Computed values

Au on Hf's site in amorphous Hf41Si11N48, mean over sites by r²SCAN (remark: not checked against measurements; a learned potential made the glass; some hops differ from the host atom's; some hops end in hardly any well; sites were chosen for an easy hop of the host's atom) => vacancy-assisted diffusion activation energy measured from the Hf self-diffusion value (difference of migration barriers, less the binding to the vacancy) -0.66 eV
alpha-Al2O3 (R-3c), Ca on Al's site next to Zr on Al's site, charge +2, spin 1, about C1 symmetry, nucleus: O with 3 Al at 1.86 to 1.93 Å, 1 Ca at 2.14 Å and 1 O at 2.14 Å, 2.14 Å from the atom with the most spin by HSE => oxygen-17 hyperfine interaction tensor eigenvalue closest to zero 0.58 MHz, intermediate-magnitude principal value of the ¹⁷O hyperfine tensor 0.77 MHz, largest-magnitude principal value of the ¹⁷O hyperfine tensor -102 MHz, core-polarisation term of the isotropic ¹⁷O HFCC 28.4 MHz
the reaction Co(Me-amd)2* → Co(Me-amd)* + Me-amd* on Co/Si-terminated CoSi(100) precovered with 14.1 Si per nm², 1.56 nm² cell, Me-amd: N,N'-dimethylacetamidinate by harmonic transition-state theory on RPBE//rev-vdW-DF2 (remark: the barrier may be far too high, as the path may not begin at the reactant's lowest pose; the surface itself rearranges; the saddle is mainly another motion than the bond's breaking; may be too fast, as any rise to the separated fragments isn't counted; DFT didn't follow the whole path) => log10 of the reactive sticking probability at 300 °C -10.3
Al(iPr-amd)(CH3)* → Al(CH3)* + iPr-amd* on the Al-terminated Ni2Al3(10-11) surface, iPr-amd: N,N'-diisopropylacetamidinate by optB88-vdW//rev-vdW-DF2 (remark: this method puts whole depositions too far uphill) => ΔE_rxn (species adsorbed separately) -0.02 eV
Ir(111), with a quarter layer of O in fcc hollows (2×2), Cl atom (bonded to Si, and to Ir of the surface) of intact adsorbed SiMe2Cl2, coverage 0.98 per nm² by r2SCAN on r2SCAN+rVV10 geometries (remark: at best metastable, as a reacted form is lower) => initial-state Bader charge of Cl (no core hole) -0.66 e, atoms-in-molecules (AIM) charge on Cl with the core vacancy present and its charge counted -0.07 e, adsorbate Bader electron gain in the core-hole state (overstates charge transfer) 0.35
amorphous InGaZnO4 (cooled at 3 K/ps), O atom (bonded to 2 In and 2 Zn; 3.24 Å from the defect) at interstitial H (charge -1; as a hydroxyl; nearest metals Ga at 2.3 Å, Zn at 2.4 Å, Zn at 2.5 Å, Zn at 2.6 Å and In at 2.6 Å) by LAK on r2SCAN geometries (remark: such values missed their lab check; a learned potential made the glass; it may ionize in a larger cell; metals trap two of the electrons, and in HSE06 such forms are almost never as stable as charge +1) => electric quadrupole coupling constant C_Q of the O-17 nucleus 1.96 MHz
gaseous Co(NH2)(iPr-amd), name: amido(N,N'-diisopropylacetamidinato)cobalt by r2SCAN-D4//ωB97X-D3(BJ) (remark: not checked against measurements; not a one-electron transition, so may not be a spectrum's first strong band) => IE_v 6.86 eV
Ta(CH3)* dissociation to Ta(CH2)* + H* over ε-TaN(10-11) with N termination by harmonic transition-state theory on RPBE//rev-vdW-DF2 => log10 of the forward rate coefficient in s⁻¹ at 200 °C 4.8, log10 of the forward rate coefficient in s⁻¹ at 300 °C 5.9, log10 of the forward rate coefficient in s⁻¹ at 400 °C 6.7, log₁₀(k_−1/s⁻¹), reverse step, per site with θ = 1 for each reacting adsorbate, T = 300 °C 4.7
hafnium disilicide (Cmcm, No. 63), isolated 0.73 nm thick (001) slab, 4 atomic layers by RPBE on rescaled r2SCAN geometries (remark: this method missed its lab check on elements' work functions) => work function 4.22 eV
bare Ta(110), surface Ta atom (bonded to H and 10 Ta; level with the adsorbate-free surface's top heavy atom; one of 4 alike) beside the adsorbed product of the step SiH3* → SiH2* + H* (earlier: SiH4 dissociates at its bond to H), coverage 0.81 per nm² by r2SCAN on r2SCAN+rVV10 geometries (remark: the product may have lower forms) => initial-state Bader charge of Ta (no core hole) 0.06 e, atoms-in-molecules (AIM) charge on Ta with the core vacancy present and its charge counted -0.63 e, difference between the highest and lowest initial-state Ta 4f7/2 shifts of like atoms 0.22 eV
magnesium difluoride (P42/mnm, No. 136), rutile-type structure, in tension along [001], other stresses relaxed by r²SCAN => [100] lateral strain at a longitudinal tensile strain of 1% -0.3 %, [100] lateral strain at a longitudinal tensile strain of 2.5% -0.7 %, [100] lateral strain at a longitudinal tensile strain of 5% -1.3 %, [100] lateral strain at a longitudinal tensile strain of 7.5% -2.0 %, [100] lateral strain at a longitudinal tensile strain of 10% -2.5 %, [100] lateral strain at a longitudinal tensile strain of 12.5% -3.1 %
As on Si's site near the interface of Si4O5N2 on Si(001), 1.6 Å into the amorphous Si4O5N2 from interface 2, at a site bonded to 1 N + 3 O by r²SCAN (remark: one site in one model; shallow levels aren't counted; includes a wider rearrangement of the stack) => stable charge state q for EF = EV (Si) 1 e, defect charge state with the Fermi level at the Si conduction band edge 0.00 e
gaseous IrH(PF3)3, name: hydridotris(trifluorophosphine)iridium by binary-encounter-Bethe (BEB) theory on G0W0 levels//ωB97X-D3(BJ) (remark: not checked against measurements) => electron-impact ionisation rate coefficient for Maxwellian electrons at kT = 2 eV 5.4e-16 m³/s, electron-impact ionisation rate coefficient for Maxwellian electrons at kT = 3 eV 3.9e-15 m³/s, electron-impact ionisation rate coefficient for Maxwellian electrons at kT = 5 eV 2.5e-14 m³/s, electron-impact ionisation rate coefficient for Maxwellian electrons at kT = 10 eV 1.4e-13 m³/s
SiH3SiH2* on Si-terminated Mo3Si(110) precovered by PF3* at 3.7 nm⁻², 1.35 nm² cell by optB88-vdW//rev-vdW-DF2 (remark: the same calculation in rev-vdW-DF2 missed its lab check on clean surfaces; the layer rearranges into a higher form than its reference, and a lower one may exist; an adsorbate has partly split) => weakening of adsorption relative to the clean surface (positive if weaker) 0.69 eV
the gas-phase ligand exchange Rh(CH2CHCH2)(CO)2 + Ga(CH3)3 → Rh(CH3)(CO)2 + Ga(CH2CHCH2)(CH3)2 by collision-limit rate theory on r2SCAN-D4//ωB97X-D3(BJ) (remark: not checked against measurements; no saddle was found, and the real rate may be far lower) => upper bound on log10(k∞/cm³ molecule⁻¹ s⁻¹) at 100 °C -30.3, upper bound on log10(k∞/cm³ molecule⁻¹ s⁻¹) at 200 °C -25.5, upper bound on log10(k∞/cm³ molecule⁻¹ s⁻¹) at 300 °C -22.4, upper bound on log10(k∞/cm³ molecule⁻¹ s⁻¹) at 400 °C -20.2
α-cristobalite SiO2(101) at a hydroxyl coverage of 4.9 nm⁻² (one OH per silanol Si), reaction O-H* + SiF4 → O-SiF3* + HF (first ligand exchange), 1.63 nm² cell by rev-vdW-DF2//r2SCAN+rVV10 (remark: r2SCAN+rVV10 missed its lab check on barriers) => E(TS) − E(adsorbed reactants) 0.77 eV, ΔETS (vs. separated reactants) 0.52 eV, backward activation energy from the adsorbed product complex 0.71 eV, overall barrier height including desorption, max(Ej − Ei) over all states i and later states j 0.77 eV
monoclinic HfO2 (P21/c), Mg on Hf's site next to Si on Hf's site, charge -1, spin 1/2, about C1 symmetry, nucleus: Hf with 7 O at 2.06 to 2.24 Å, 3.06 Å from the atom with the most spin by r2SCAN on HSE06 geometries (remark: this charge is never the stable one; the isotropic part lacks core polarization) => ¹⁷⁷Hf Fermi contact hyperfine interaction -9.41 MHz, dipolar ¹⁷⁷Hf hyperfine coupling constant T (A∥ = a_iso + 2T) -0.45 MHz
parallel bilayer of CdI2-type ZnBr2 on PtSe2 midway between AbC AbC and AbC BcA stacking, sites lettered from the bottom, anions in capitals, strained to a common lattice by LDA (remark: not checked against measurements) => total energy referenced to the AbC AbC stacking order 12.99 meV per unit cell, distance from the top atomic plane of the lower layer to the bottom atomic plane of the upper layer 3.160 angstrom, electrostatic potential of the top vacuum region relative to the bottom one 209.2 mV
gaseous SnCl2(OH2), name: aquadichlorotin by binary-encounter-Bethe (BEB) theory on Hartree-Fock orbitals with an ωB97M-V threshold (remark: this method missed its lab check) => peak total electron-impact ionisation cross-section 12.3 Å²
chlorine incorporated in place of oxygen in an amorphous oxide of In, Ga and Zn in the atomic ratio 1:3:2, charge +1, as a chloride ion, with Cl bonded to Ga at 2.24 Å, Zn at 2.56 Å, Zn at 2.76 Å by r²SCAN (remark: a learned potential made the glass) => highest local vibrational mode frequency of the defect (harmonic, frozen host) 316 cm⁻¹, Bader charge on that Cl atom -0.65 e
HfS2, P-3m1 phase, with 2.08% of S replaced by As (6.2 × 10^20 cm^-3), bulk layered crystal, periodic array of neutral dopants, at the undoped r2SCAN+rVV10 lattice, no spin-orbit coupling by HSE06 on r2SCAN+rVV10 geometries (remark: not checked against measurements; the valence band edge is ill-defined) => calculated mean energy of the second-lowest minority-spin As p level in the gap (above the valence band edge) 1.09 eV, calculated bottom of the second-lowest minority-spin As p level in the gap (above the valence band edge) 1.07 eV, calculated top of the second-lowest minority-spin As p level in the gap (above the valence band edge) 1.10 eV, filling of the second-lowest minority-spin As p level in the gap 0.0 %, share on As of the second-lowest minority-spin As p level in the gap 34 %
HfZrO4 (Pc), Al on Zr's site next to N on O's site, polar orthorhombic phase, Hf and Zr in alternate (001) planes, charge +3, at a 3-fold site of O, C1 symmetry, local vibrational mode: the 2nd highest of 2, an asymmetric O-N-O stretch by r²SCAN => fraction of the mode's kinetic energy localized on the defect's N atom 0.59, modal KE fraction (O neighbour, 1.36 Å from defect N) 0.21, modal KE fraction (O neighbour, 1.34 Å from defect N) 0.14
6-fold site of α-AlF3(01-12), reaction Al* + 3 F* + PEt3(g) → Al vacancy + AlF3(PEt3)(g) at a top Al atom (originally bonded to 6 F), 1.92 nm² cell by RPBE//r2SCAN+rVV10 (remark: not checked against measurements) => overall reaction energy per atom removed 1.96 eV
GeTe (R3m), polar rhombohedral structure, in shear on (11-20) along [-1101], other stresses relaxed by r²SCAN => volumetric strain at a shear strain of 1.4% 0.0 %, volumetric strain at a shear strain of 3.5% 0.3 %, volumetric strain at a shear strain of 5.2% 0.8 %
the reaction Cu(CH3C(O)CHC(CH2)O)* → Cu* + CH3C(O)CHC(CH2)O* on Al/Cu-terminated θ-CuAl2(101) by rev-vdW-DF2 (remark: this method puts whole depositions too far uphill) => ΔE_rxn (species adsorbed separately) -0.39 eV
gaseous PI, name: phosphorus monoiodide by binary-encounter-Bethe (BEB) theory on G0W0 levels//ωB97X-D3(BJ) (remark: this method missed its lab check) => peak total electron-impact ionisation cross-section 9.58 Å²
gaseous Cd2Br4 in the saturated vapor over solid CdBr2, layered structure, space group R-3m, 1 formula unit per primitive cell by r2SCAN-D4//rev-vdW-DF2 (remark: the same calculation in rev-vdW-DF2 missed its lab check on differences between like compounds; melting and decomposition are ignored; the volume may be wrong, to judge by measurements) => gas-phase mole fraction at the 1 Torr saturation temperature 0.0094
amorphous indium gallium zinc oxide with an atomic ratio of In:Ga:Zn = 1:4:1, O atom (neighbours Ga at 1.86 Å (which has 4 O), Ga at 1.94 Å (5 O), Zn at 2.05 Å (4 O), Zn at 2.17 Å (4 O); 2.48 Å from the defect) at an O vacancy holding one H (charge -1; as H on metal; the missing O was bonded to 3 Ga and 1 Zn; nearest metals Ga at 1.5 Å, Ga at 1.8 Å, Zn at 2.2 Å, Ga at 2.4 Å and Zn at 3.4 Å) by HSE06 on r2SCAN geometries (remark: such values missed their lab check; a learned potential made the glass; it may ionize in a larger cell; metals trap two of the electrons, and in HSE06 such forms are almost never as stable as charge +1) => electric quadrupole coupling constant C_Q of the O-17 nucleus -3.25 MHz, electric field gradient asymmetry parameter 0.46
clean p(2×2)-reconstructed Ge(100) surface with asymmetric dimers, band of the C-C stretch of CH3 bonded to C (mixed with the N-C stretch of CH2 bonded to C and N; the 3rd highest in wavenumber of 3 such; one mode per cell) at the reacting site after the step Hf(NEtMe)4 → Hf(NEtMe)3* + NEtMe*, 1.3 nm² cell by r2SCAN+rVV10 (remark: the product may have lower forms) => mean length of the bonds involved in the stretch 1.527 angstrom, longitudinal Cartesian force constant between the bonded atoms 16.9 eV/Å², fraction of the band's vibrational character from the assigned motion 37 %
Si(GeH3)(OH)2-GeH3 + HO2⁻ reaction in aqueous solution (Si–Ge bond oxidation, SiGe cluster model), 6 further explicit waters, etchant at 1 mol/L, multistep oxidation by ωB97M-V/C-PCM//B3LYP-D4 (remark: this method missed its lab check; the change with temperature is unreliable; ωB97M-V's barriers for Ge and SiGe are far above those from measured etch rates) => log10 of the reaction rate per bond in 1/s from the Eyring equation at 80 °C with 1 M etchant 8.4
hafnium(IV) selenide (P-3m1, No. 164), (10-10) facet, 1T polytype, 16.2 Å slab, relaxed in the 1×1 cell, cut between atomic planes 1.08 Å apart, with Se outermost on both sides by r2SCAN+rVV10 (remark: on a k-mesh that may miss the band edges) => calculated electronic gap of the slab including its surface bands 0.96 eV
cubic gallium(III) phosphide, Cr incorporated on the Ga sublattice, charge 0, spin 3/2, about C3v symmetry, nucleus: Cr with 4 P at 2.36 to 2.38 Å, part of the defect and with the most spin by r2SCAN on HSE06 geometries => Voronoi spin population of the atom 3.149 electrons